SnGeSe4 [I-4] / r2SCAN meta-GGA / enthalpy of formation -0.4 eV/atom
Ti3ReNi2 [P4/mmm] / RPA@r²SCAN / enthalpy of formation -0.4 eV/atom
Bi$_{4}$Ge$_{2}$HgZn [No. 82] / r²SCAN+SOC (remark: doubtful: it includes the strain energy of another functional's geometry) / enthalpy of formation 0.2 eV/atom
PtAsTe [Pmn21] / vdW-DF-cx / enthalpy of formation -0.2 eV/atom
Cd$_{2}$Mg$_{3}$O$_{5}$ [No. 12] / r2SCAN meta-GGA / enthalpy of formation -2.2 eV/atom
Mo4RuAlN2 [P-6m2] / r2SCAN meta-GGA / enthalpy of formation -0.2 eV/atom
niggliite (PtSn) / HSE06 hybrid DFT / enthalpy of formation -0.7 eV/atom [experiment: formation enthalpy -117 kJ/mol (NiAs type, 298 K)]
Pt$_{3}$SbZn$_{2}$ [No. 164] / r2SCAN meta-GGA / enthalpy of formation -0.4 eV/atom
AlCaNi$_{3}$Zn [No. 10] / r2SCAN meta-GGA / enthalpy of formation -0.3 eV/atom
Fe$_{3}$OPd [No. 221] / r2SCAN meta-GGA / enthalpy of formation -0.3 eV/atom
BC$_{2}$In$_{2}$ [No. 139] / MS-B86bl / enthalpy of formation 0.8 eV/atom
ZnCd3S4 [I-42m] / DFT-LDA (remark: doubtful: it includes the strain energy of another functional's geometry) / enthalpy of formation -0.7 eV/atom
GeSi$_{3}$Te$_{4}$Ti$_{4}$ [No. 121] / AM05 (remark: doubtful: it includes the strain energy of another functional's geometry) / enthalpy of formation -0.7 eV/atom
Ir$_{10}$TaV [No. 12] / HSE06 hybrid DFT / enthalpy of formation -0.5 eV/atom
Sr2Al3Zn [R-3m] / PBEsol+D3(BJ)+SOC (remark: doubtful: it includes the strain energy of another functional's geometry) / enthalpy of formation -0.3 eV/atom
C$_{2}$HfN$_{2}$Nb$_{3}$ [No. 156] / HSE06 hybrid DFT (remark: doubtful: it includes the strain energy of another functional's geometry) / enthalpy of formation -0.7 eV/atom
Ga$_{2}$SSe$_{2}$ [No. 109] / rev-vdW-DF2 (remark: doubtful: it includes the strain energy of another functional's geometry) / enthalpy of formation -0.6 eV/atom
AsGa$_{2}$In$_{2}$Sb$_{3}$ [No. 99] / DFT (PBEsol) / enthalpy of formation 0.0 eV/atom
BaAg2Sn2 [I4/mmm] / r²SCAN+SOC / enthalpy of formation -0.4 eV/atom
In5Ga2As7 [R3m] / r2SCAN meta-GGA / enthalpy of formation -0.4 eV/atom
Mn4S3Te [Cm] / r2SCAN meta-GGA (remark: not the ground state) / enthalpy of formation -0.9 eV/atom
Al$_{2}$BaO$_{9}$Sr$_{2}$Zr [No. 164] / MACE-MPA-0 (machine-learned potential) / enthalpy of formation -2.9 eV/atom
HgMg$_{4}$STe$_{4}$ [No. 160] / r²SCAN+D3(BJ) / enthalpy of formation -0.9 eV/atom
AuAs [P-3m1] / SCAN (remark: doubtful: it includes the strain energy of another functional's geometry) / enthalpy of formation -0.1 eV/atom
MgCd5S4TeSe [Cm] / LAK (remark: doubtful: it includes the strain energy of another functional's geometry) / enthalpy of formation -0.9 eV/atom
NbZnCu4 [F-43m] / r2SCAN meta-GGA / enthalpy of formation 0.1 eV/atom
C$_{2}$HfMo$_{3}$N$_{4}$Zr$_{2}$ [No. 38] / DFT (PBEsol) / enthalpy of formation -0.8 eV/atom
MgTa3B8 [P6/mmm] / DFT (PBEsol) / enthalpy of formation -0.6 eV/atom
C$_{3}$NZr$_{4}$ [No. 65] / HSE06 hybrid DFT (remark: doubtful: it includes the strain energy of another functional's geometry) / enthalpy of formation -1.3 eV/atom
AsBaFMg [No. 129] / r²SCAN+SOC / enthalpy of formation -2.3 eV/atom
IrCuAl2 [P63mc] / r2SCAN meta-GGA / enthalpy of formation -0.6 eV/atom
Be$_{2}$Mg$_{2}$SeTe$_{3}$ [No. 160] / DFT (PBEsol) / enthalpy of formation -0.6 eV/atom